First-principles data

Si(110) with one H on every top Si atom after H→Br exchange of 9.6 per nm², surface area of 1.25 nm² per cell by r2SCAN+rVV10 (remark: a rebuilt layer, which a real surface needn't reach; from a provisional projection) -> mean Br-Si ICOHP for added bromine bonded to 1 Si -6.30 eV, ICOBI_avg (Br–Si) for added Br with 1 Br–Si bonds 0.91